HSE06+D3(BJ) predicts that As5GaSe6Te3 [P3m1, no. 156] (-1.5% equibiaxial strain in (0001)) has a calculated band gap of 0.4 eV.

HSE06 hybrid DFT predicts that Ti3Nb2Cr2 [C2/m] (on the lattice of Ti3Nb2Mo2) has a calculated band gap of 0.0 eV.